Computed values

orthorhombic Ga3Al2As4Sb (space group Imm2) | SCAN | calculated lowest direct bandgap 0.769 eV